DFT results

According to r2SCAN+rVV10 on rescaled r2SCAN geometries, P trapped at a vacancy of Al in Ru2Al3 (space group I4/mmm) (energetically preferred site on the Al sublattice) (remark: not checked against measurements) has a log10 of the vacancy concentration per host atom required to trap 50% of the P at 100 °C of -83.9, a log10 of the vacancy concentration per host atom required to trap 50% of the P at 400 °C of -46.8 and a log10 of the vacancy concentration per host atom required to trap 50% of the P at 800 °C of -29.7.

At the LAK on r2SCAN geometries level, an O atom (bonded to 3 In and 1 Ga; 3.59 Å from the defect) at an O vacancy with one H 4.4 Å away (charge +1; as H on metal; the missing O was bonded to 1 In and 2 Ga; the metals nearest to the vacant site are Ga at 2.1 Å, Ga at 2.5 Å, In at 2.7 Å, In at 3.1 Å and Ga at 3.2 Å) in indium gallium oxide (amorphous, 2 In per 1 Ga) (remark: such values missed their lab check; a learned potential made the glass) shows a C_Q (e²qQ/h) of ¹⁷O of -1.83 MHz.

At the ωB97X-D3(BJ) level, the gas-phase formation of Si(NH2)4 and CH4 from Si(CH3)(NH2)3 and NH3 by protonolysis shows a reacting Si-C bond length in reactant 1 of 1.87 Å, a MBO(Si–C) for the reacting bond in the first reactant of 1.12, a Hirshfeld partial charge on the Si atom of the first reactant of 0.45 e, a separation between the H and N atoms of the second reactant's reacting bond of 1.01 Å and a H–N Mayer bond order in the second reactant (reacting bond) of 1.00.

At the PBE0-D3(BJ)//ωB97X-D3(BJ) level, the gas-phase dissociative ionization e⁻ + Co(CO)2(NO)(SMe2) → Co(CO)2(NO)⁺ + Me2S + 2 e⁻ (remark: not checked against measurements) shows a thermochemical threshold Eth(0 K) of 8.73 eV.

At the rev-vdW-DF2 level, Ru(CH2CHCHCH2)(CO)3* → Ru(CH2CHCHCH)(CO)3* + H* on Ru(0001) already carrying 7.5 × 10¹⁴ NH/cm² (simulation cell of 1.59 nm² in the surface plane) (remark: the layer has a lower arrangement that the search missed) shows a C-H bond length in the transition state (breaking bond) of 1.63 Å, a magnitude of the TS imaginary frequency with the slab atoms held fixed of 717 cm^-1, a total net Bader charge of the adsorbed species in the TS geometry of -1.49 e and a ZPE correction to the forward barrier of -0.17 eV.

According to r²SCAN, a Ga atom (with a share of the trapped electrons; neighbours O at 1.83, 1.90 and 1.91 Å; nearest metal Ga at 2.48 Å; 1.43 Å from the defect) at an O vacancy (charge 0; the missing O was bonded to 3 Ga; nearest metals Ga at 1.4 Å, Ga at 1.7 Å, Ga at 2.4 Å, Zn at 3.4 Å and Zn at 3.7 Å) in gallium zinc oxide (amorphous, 1 Ga per 2 Zn) (remark: not checked against measurements; a learned potential made the glass; includes a lasting rearrangement of the glass; with the core hole its sign may differ) has a Ga 1s binding energy shift in the initial-state approximation, relative to the Ga mean in the pristine film of 0.14 eV and a Ga 1s binding energy shift in the initial-state approximation, relative to the same atom without the defect of -0.17 eV.

According to r2SCAN+rVV10, Ru(EtCp)2 adsorbed on amorphous HfO2 with 6.7 F per nm² (coverage 0.84 per nm², intact) (remark: not checked against measurements; one small patch, and a learned potential made the glass; the surface is metastable, as it has a lower form) has an adsorbate binding energy Eb (more negative = stronger binding) of -1.44 eV.

According to PBEsol (partly with r2SCAN force constants) + T-matrix and Boltzmann transport, Co_i in AlN (charge state +1, 2 unpaired electrons, free-carrier scattering neglected, defect concentration 1 × 10²⁰ cm⁻³, T = 300 K, RTA) (remark: the same calculation in r2SCAN missed its lab check on dopants that give free carriers; the defect's scattering is probably a little low; leaves out scattering by the defect's spin or reorientation) has a phonon frequency at 50% thermal conductivity accumulation of 3.4 THz and a phonon MFP Λ at κ_cum/κL = 50% of 260 nm.

According to rev-vdW-DF2, the dissociation of adsorbed BH3 to adsorbed BH2 and H on Ir(111) with 3.1 preadsorbed acetylacetonate ligands per nm² (1.61 nm² cell, acac: acetylacetonate) (remark: this method missed its lab check on clean surfaces' barriers; the layer rearranges into a lower form than its reference; an adsorbed state may be short-lived; the layer has a lower arrangement that the search missed; the search may have missed a lower arrangement of the layer; no saddle was found on the path; further bonds break past the saddle; the top lies below the separated reactants or products) has a maximum energy along the proposed path relative to the separately adsorbed products of -0.20 eV.

According to rev-vdW-DF2, the band of the scissor of NH2 bonded to Si (one mode per cell) at the reacting site before the step N-HfCl2(NH2)* + NH3 → N-HfCl(NH2)2* + HCl (earlier: HfCl4 binds at N-H and loses Cl as HCl, then NH3 replaces the grafted group's Cl with NH2, releasing HCl) on β-Si3N4(0001) (NH2: 6.0 nm⁻², NH: 6.0 nm⁻²) (lateral cell size 1.5 nm²) (remark: such values missed their lab check in r2SCAN+rVV10) has a harmonic frequency of 1553 cm^-1.

At the r2SCAN+rVV10 level, wurtzite Al0.75Sc0.25N doped with O (6.25% of anion sites), charge-compensated by cation vacancies (2.08% of cation sites) ((0001) film, 0% biaxial strain, Al35Sc12N45O3 SQS cell, homogeneous polarization switching via the h-BN-like structure) shows a ½ΔP on switching, c-axis component of 112.7 μC cm⁻², an average anion displacement during polarization switching, measured against the cations of 1.079 Å and a path-averaged effective charge of an anion of -2.93 e.

According to r²SCAN, an O atom (neighbours Ga at 1.87 Å (which has 4 O), Ga at 1.93 Å (6 O), Ga at 1.94 Å (3 O); 2.72 Å from the defect) at an O vacancy with one H 3.0 Å away (charge -1; as H on metal; the missing O was bonded to 3 Ga; the metals nearest to the vacant site are Ga at 1.5 Å, Ga at 1.8 Å, Ga at 2.3 Å, Ga at 3.2 Å and Ga at 3.5 Å) in Ga2O3 in the amorphous phase (remark: not checked against measurements; a learned potential made the glass; metals trap two of the electrons; without the cell's charged background, about 0.2 eV higher per unit of positive charge; with the core hole its sign may differ) has an O 1s binding energy shift in the initial-state approximation, relative to the O mean in the pristine film of -0.04 eV and an O 1s binding energy shift in the initial-state approximation, relative to the same atom without the defect of -0.59 eV.

At the r2SCAN-D4/SMD//B3LYP-D4 level, Ge-H bond cleavage in GeH2(SiH3)-H (a cluster model of SiGe) by F⁻ in aqueous solution (1 M etchant, +3 explicit H2O, direct reaction, no adduct formed) (remark: this method missed its lab check) shows a Gibbs energy of the transition state relative to the separated reactants (Ge-F forms, Ge-O forms, Ge-H breaks and H transfer, 25 °C) of 151.9 kJ/mol.

According to r2SCAN with HSE06 band edges, Re on In's site in wurtzite InN (space group P63mc) (remark: a further charge may be stable; this method missed its lab check) has a most positive thermodynamically stable charge state of 4 e and a lowest stable charge state of 0.00 e.

According to DD-PBE0 on HSE06 geometries, F substituting for C adjacent to vanadium substituting for Si in 4H-SiC (space group P6_3mc) (4H polytype, charge -1, spin 3/2, on the hexagonal site of Si and the quasi-cubic site of C, about Cs symmetry, nucleus: V with 1 F at 1.97 Å and 3 C at 2.04 to 2.13 Å, part of the defect and with the most spin) (remark: transition-metal guests' couplings missed their lab check; the orbital term is left out, and may be large) has an isotropic hyperfine constant a_iso of vanadium-51 of -43.0 MHz and a b(⁵¹V) (A∥ = a + 2b) of 35.3 MHz.

According to LDA, Sr-site-substituted SrTiO3 in the perovskite structure (4 Ba per 8 f.u.) (one quasi-random cell, (111) film at -2% biaxial strain, space group C2/c, pseudocubic axes a ≤ b ≤ c) (remark: not checked against measurements; functionals disagree on whether it's polar; for one orientation of the dopants; its symmetry isn't settled; omits the quantum motion that keeps real SrTiO3 non-polar; includes local shifts around the defects) has a polarization P from ionic displacements and formal charges of 0.0 μC cm⁻².